DFT results

crystal & space group & theory & result \\
\hline
Ca₃Zn₂Ge₂ & C2/m & r2SCAN meta-GGA & N(EF) 0.36 per eV per atom \\
Mg₁₄MnFeO₁₆ & P4/mmm & r2SCAN+U & calculated energy band gap 3.2 eV \\